[r2SCAN+rVV10] TiIr2O7 (space group P21/c): E_form = -1.5 eV per atom